compound & space group & case & method & remark & result \\
\hline
alpha-Al2O3 & R-3c & Ga on Al's site next to Ga on Al's site, charge +1, spin 1/2, about C1 symmetry, nucleus: Ga with 5 O at 1.84 to 2.04 Å, part of the defect, 2.39 Å from the atom with the most spin & PBEsol on HSE06 geometries & - & nuclear quadrupole coupling constant (NQCC) of gallium-69 21.5 MHz; integrated spin magnetization in the atom's Voronoi volume 0.002 electrons \\
clean Cu(111) & - & surface Cu atom (bonded to 9 Cu, and to C and Co of the adsorbate; 0.1 Å above the adsorbate-free surface's top heavy atom; one of 5 alike) beside intact adsorbed dicobalt hexacarbonyl tert-butylacetylene, θ = 0.67 nm⁻² & r²SCAN ΔSCF on r²SCAN+rVV10 geometries & its lab check passed, but had no case like this; partly dissociated, with a bond stretched by over 18% & Cu 2p3/2 BE (vs. EF, one-point calibration to experiment) 932.94 eV; Cu 2p3/2 relative binding energy (substrate line set to zero) 0.14 eV; Cu 2p3/2 CLS in the initial-state approximation, relative to the substrate peak 0.19 eV; final-state relaxation term in BE(Cu 2p3/2) − BE(substrate Cu 2p3/2) -0.05 eV \\
monoclinic (P21/c) Hf0.25Zr0.75O2 with Al on 6.25% of the cation sites and compensating vacancies on 1.56% of the O sites & - & stress-free, one quasi-random Zr23Hf7Al2O63 cell & r²SCAN+rVV10 & - & mean Born dynamical charge of Al 3.34 e; mean Born dynamical charge of Zr 5.21 e; mean Born dynamical charge of Hf 5.17 e; mean Born dynamical charge of O -2.58 e \\
baddeleyite-type hafnia & - & pair made of Nb substituting for Hf and a N interstitial defect, charge +2, atom: O with 1 N at 1.44 Å, 2 Hf at 2.16 to 2.41 Å and 1 Nb at 2.19 Å, 1.4 Å from the defect & r²SCAN & - & ground-state partial charge on oxygen from Bader analysis -0.89 e; change in O Bader charge relative to the perfect crystal 0.40 e \\
reaction MoH2Cp2* → MoH2(Cp)* + (Cp)* on Mo(321) precovered with 1.8 (Cp) per nm² & - & in-plane cell area 1.67 nm² & r²SCAN+rVV10//rev-vdW-DF2 & the same calculation in rev-vdW-DF2 missed its lab check on clean surfaces' barriers; an adsorbate's ring lies on the surface, and has nearly left its metal; an adsorbed state may be short-lived; it may split as it lands; the barrier may be far too high, as the path may not begin at the reactant's lowest pose & reaction barrier measured from the adsorbed reactant 0.51 eV \\
wurtzite AlN doped with 33.3% Y on the cation sites & - & uniform switching path through layered-hexagonal, (0001) film, ε_biax = -3%, one quasirandom Al32Y16N48 cell & r²SCAN+rVV10 & - & ferroelectric polarization Ps along c, half of the total reversal 2P_s 123.2 μC/cm2; average anion displacement relative to the cations 1.289 Å; effective anion charge averaged over the switching path -2.90 e \\
β-Ga2O3 & C2/m & Ca on Ga's site next to Sn on Ga's site, charge +1, spin 1/2, on the Ga site with 6 O at a mean 2.00 Å and the Ga site with 6 O at a mean 2.00 Å, about C1 symmetry, nucleus: O with 3 Ga at 1.84 to 1.97 Å, 2.78 Å from the atom with the most spin & PBEsol on HSE06 geometries & - & ¹⁷O Fermi contact term -11.8 MHz; anisotropic ¹⁷O hyperfine coupling constant b (A∥ = a + 2b) -18.7 MHz; ¹⁷O nuclear quadrupole coupling e²Qq/h 3.16 MHz; integrated spin magnetization in the atom's Voronoi volume 0.119 electrons \\
amorphous Ga-Zn mixed oxide with a molar Ga-to-Zn ratio of 2:1 & - & Zn atom (bonded to 4 O at 1.90 to 2.02 Å), defect-free, melt-quenched sample 4 & HSE06 on r²SCAN geometries & such values missed their lab check; a learned potential made the glass & ⁶⁷Zn NQCC (C_Q) 12.4 MHz \\
zincblende zinc selenide & - & pair made of Li substituting for Zn and Li substituting for Zn, charge 0, Cs symmetry, local vibrational mode: the highest of 4 & HSE06 at r²SCAN's lattice & - & vibrational wavenumber in the harmonic approximation using a cell with 64 sites and a single k point 502 1/cm \\
amorphous In-Ga-Zn oxide (In:Ga:Zn = 2:1:2) & - & O atom (neighbours Zn at 2.01 Å (which has 4 O), In at 2.07 Å (4 O), In at 2.23 Å (6 O), In at 2.30 Å (6 O); 3.77 Å from the defect) at an O vacancy holding one H (charge -1; as H on metal; the missing O was bonded to 2 In and 1 Ga; nearest metals Ga at 1.6 Å, In at 1.6 Å, In at 2.8 Å, Ga at 3.2 Å and Zn at 3.5 Å) & HSE06 ΔSCF on r²SCAN geometries & not checked against measurements; a learned potential made the glass; it may ionize in a larger cell; metals trap two of the electrons, and in HSE06 such forms are almost never as stable as charge +1; without the cell's charged background, about 0.2 eV higher per unit of positive charge & O 1s core-level shift (CLS) from the mean O binding energy in the pristine film 0.33 eV \\
hexagonal 2H-MoS2 (P63/mmc) with Mo sites 4.17% occupied by Zr (7.7×10²⁰ dopants/cm³) & - & layered bulk crystal, periodic neutral dopants, pristine r2SCAN+rVV10 cell, no SOC & TASK on r²SCAN+rVV10 geometries & not checked against measurements; the band edge that is followed isn't the host's outermost in this method; its carriers just fill a band of the ordered array, and might be free in a random alloy & theoretical ΔEg on doping (host-like band edges) -0.103 eV \\
amorphous In-Ga-Zn-O (In:Ga:Zn = 3:2:1) & - & O atom (bonded to 3 In and 1 Ga; 2.40 Å from the defect) at an O vacancy (charge +2; the missing O was bonded to 2 In, 1 Ga and 1 Zn; nearest metals In at 2.3 Å, In at 2.3 Å, Ga at 2.3 Å, Zn at 2.4 Å and Ga at 3.6 Å) & LAK on r²SCAN geometries & such values missed their lab check; a learned potential made the glass; includes a lasting rearrangement of the glass; the sign means little, as η is near 1 & oxygen-17 quadrupolar coupling C_Q -2.69 MHz \\
titanium carbide & Fm-3m & vacancy-mediated migration of Ge, on the C sublattice, in a pair with one C vacancy & r²SCAN & - & q_Bader(Ge) at the transition state -0.52 e; transition-state germanium magnetic moment 0 μB; V_rel (saddle point) 19.0 Å³; closest Ge-C contact in the saddle-point configuration 1.95 Å; closest Ge-Ti contact in the saddle-point configuration 2.36 Å \\
NH-terminated TiN(111) with NH at every N site of the next layer & - & reaction N-H* + GaMe3 → N-GaMe2* + CH4 (first ligand exchange), A = 0.93 nm² per surface cell & RPBE//r²SCAN+rVV10 & r2SCAN+rVV10 missed its lab check on barriers & surface reaction barrier from the adsorbed reactant, E_act 1.31 eV; TS energy vs. separated reactants 1.68 eV; reverse reaction barrier relative to the adsorbed product state 1.83 eV; overall barrier height, largest energy difference between any state and a later, higher one, counting desorption 1.68 eV \\
SnF4(001) & - & reaction Sn* + F* + SiBr4(g) → SnBr* + SiFBr3(g) at a top Sn atom (originally bonded to 6 F), 1.65 nm² cell & RPBE//r²SCAN+rVV10 & not checked against measurements & reaction energy ΔE for taking up the ligand -0.82 eV \\
gaseous Sn(OH)(iPr-amd) & - & name: (N,N'-diisopropylacetamidinato)(hydroxo)tin & ωB97M-V without VV10//ωB97X-D3(BJ) & not checked against measurements & isotropic static electronic polarizability 24.0 Å³ \\
outward diffusion of H at the Al-terminated NiAl(100) surface & - & 1.5 H atoms/nm², from its most stable site 2.15 to 4.3 Å deep to that up to 2.15 Å deep, no tunneling & rev-vdW-DF2 + harmonic transition-state theory & not checked against measurements & lg(k/s⁻¹) at 200 °C 8.7; lg(k/s⁻¹) at 300 °C 9.5; lg(k/s⁻¹) at 400 °C 10.0 \\
zircon-type ZrSiO4 & - & H interstitial defect, charge 0, spin 1/2, about C1 symmetry, nucleus: Zr with 8 O at 2.16 to 2.34 Å and 1 H at 2.53 Å, with the most spin & r²SCAN on HSE06 geometries & not checked against measurements; this charge is never the stable one & ⁹¹Zr nuclear quadrupole coupling constant (NQCC) -45.8 MHz \\
cobalt disilicide & Fm-3m & B diffusing interstitially, in its equilibrium configuration B kicks out a host Co atom and occupies its site & RPBE on rescaled r²SCAN geometries & not checked against measurements; the lowest interstitial has a host atom off its site, which may take a high barrier to reach; in the undisturbed crystal it would dissolve less, bind to vacancies much more strongly and perhaps move faster; reaching this path from the most stable site may cost more & classical energy barrier to three-dimensional migration (no ZPE) 2.05 eV; Em for 3D diffusion (incl. r2SCAN ZPE) 2.06 eV \\
clean β-Si3N4(0001) surface & - & surface N atom (bonded to 2 Si, and to C of the adsorbate; 0.3 Å below the adsorbate-free surface's top heavy atom) beside reacted Pt(MeCp)Me3 (split into C9H15Pt (on N and Si) and H (on N)), θ = 0.67 nm⁻² & PBEsol ΔSCF on r²SCAN+rVV10 geometries & its lab check passed, but had no case like this; the surface is metastable, as it has a lower form; other products may be lower & N 1s BE (vs. E_vac of the adsorbate-free surface, one-point calibration to experiment) 403.43 eV; N 1s relative binding energy (substrate line set to zero) 0.62 eV \\
Cu(Me-amd) adsorbed on Al/Cu-terminated θ-CuAl2(101) & - & Me-amd: N,N'-dimethylacetamidinate & optB88-vdW//rev-vdW-DF2 & the same calculation in rev-vdW-DF2 missed its lab check on binding energies & Gibbs adsorption energy within the harmonic approximation at 200 °C and 10 Pa -3.20 eV; Gibbs adsorption energy within the harmonic approximation at 300 °C and 10 Pa -2.89 eV; Gibbs adsorption energy within the harmonic approximation at 400 °C and 10 Pa -2.59 eV \\
silicon (100) surface in the 2×1 reconstruction with one bromine atom bonded to each dimer atom & - & C atom (in CH3; bonded to 3 H, and to Si of the surface) of reacted AlMe3 (split into C2H6AlBr (with Br from the slab, with no bond to the surface) and CH3 (on Si)), θ = 0.85 nm⁻² & r²SCAN+rVV10 & other products may be lower & C-H bond distance 1.09 Å; C(adsorbate)-Si(surface) bond distance 1.88 Å; height above the topmost non-hydrogen atom of the adsorbate-free surface -0.2 Å \\
(101) surface of α-cristobalite SiO2 with 4.9 Q³ silanols/nm² & - & band of the O-C stretch of CH3 bonded to O (mixed with the Hf-O stretch of O bonded to C and Hf; the highest in wavenumber of 3 such; one mode per cell) at the reacting site before the step O-Hf(OMe)3* → O-HfH(OMe)2* + H2C=O (earlier: Hf(OMe)4 monomer binds at O-H and loses OMe as MeOH), in-plane cell area of 1.6 nm² & GGA-PBEsol & not checked against measurements & surface-normal component of the infrared intensity per cell 170 km/mol \\
Ge dangling bond bonded to two Si atoms and one Ge atom near the interface between SiO2 and fully relaxed Si0.5Ge0.5(001) & - & 0.9 Å into the Si0.5Ge0.5 from interface 1, total charge 0, reaction: Ge-H + H2O → Ge-OH + H2 & HISS & one path at one site in one model; not checked against measurements & reactant-state energy measured from the neutral passivated site and a gas-phase H2O molecule at infinite separation -0.17 eV; saddle-point energy measured from the neutral passivated site and a gas-phase H2O molecule at infinite separation 2.23 eV; ΔE of the final state (reference: passivated site alone at q = 0 and free H2O) 1.21 eV \\
reaction RuF5* → RuF4* + F* on Ru/Si-terminated CsCl-type RuSi(110) with 3.1 N(CH3)2 per nm² preadsorbed & - & in-plane cell area 0.97 nm² & harmonic transition-state theory on optB88-vdW//rev-vdW-DF2 & the same calculation in rev-vdW-DF2 missed its lab check on clean surfaces' barriers; an adsorbed state may be short-lived; the saddle has no imaginary mode on a rigid slab; may be too fast, as any rise to the separated fragments isn't counted & log10(k1/s⁻¹), forward step, T = 200 °C 10.6; log10(k1/s⁻¹), forward step, T = 300 °C 10.9; log10(k1/s⁻¹), forward step, T = 400 °C 11.2 \\
Co grain-boundary diffusion in fcc Ir along the Σ5 (310)[001] symmetric tilt boundary & - & - & RPBE & the same calculation in r2SCAN missed its lab check & diffusion activation energy along [001], including any defect formation 1.85 eV; diffusion activation energy along [1-30], including any defect formation 2.16 eV; activation energy in the easiest direction minus the bulk value -1.96 eV; Qgb − Qv + E_seg (minimum over directions, E_seg < 0 for segregation) -2.09 eV \\
HfZrO4 & Pc & F on O's site next to Sc on Hf's site, polar orthorhombic phase, Hf and Zr in alternate (001) planes, charge -1, spin 1/2, on the O site with 2 Hf and 1 Zr at a mean 2.11 Å, about C1 symmetry, nucleus: O with 2 Hf at 2.13 to 2.27 Å and 2 Zr at 2.14 to 2.17 Å, 2.17 Å from the atom with the most spin & HSE & - & Np↑ − Np↓ in the atom's PAW sphere 0.016 electrons \\
Sn in place of one Zr atom 4.3 Å below the Si-terminated ZrSi2(021) surface & - & axes c < a < b & rev-vdW-DF2 & this method missed its lab check on pure metals & energy change on replacing one zirconium atom with tin (source: solid α-tin, sink: solid zirconium) 5.14 eV \\
oxygen vacancy in amorphous mixed In–Ta oxide, metal ratio In:Ta = 5:1 & - & mean over sites, EF = Ec, versus ½O2 & DD-PBE0 & a learned potential made the glass; not checked against measurements; single trapped electrons weren't searched, and may be lower in hybrids; some of its traps are shallow in r2SCAN, and may ionise in a larger cell; at some sites another trap is over 1 eV lower & formation energy at charge 0 3.37 eV \\
wurtzite aluminum nitride & - & pair made of Y substituting for Al and a vacancy on the Al sublattice, charge 0, spin 3/2, about Cs symmetry, nucleus: Al with 4 N at 1.82 to 1.89 Å, 3.19 Å from the atom with the most spin, mean of 2 alike & r²SCAN on HSE06 geometries & the isotropic part lacks core polarization & isotropic hyperfine parameter a for ²⁷Al -8.89 MHz; ²⁷Al anisotropic hyperfine constant b (A∥ = a + 2b) 0.29 MHz \\
SiH3CH3(ads) → SiH2CH3(ads) + H(ads) on iPr-amd-precovered (1.3 nm⁻²) Co/Si-terminated CoSi(100) & - & 1.56 nm² cell, iPr-amd: N,N'-diisopropylacetamidinate & optB88-vdW//rev-vdW-DF2 & not checked against measurements; it may split as it lands & reaction energy for separately adsorbed reactants and products -0.35 eV \\
MoBr4 adsorbed on a silicon-terminated Mo3Si(110) slab precovered with 5.9 iodine atoms per nm² & - & in-plane cell area 1.35 nm² & rev-vdW-DF2 & an adsorbed state may be short-lived & r_max(Mo–Br), adsorbate-internal bonds 2.39 Å \\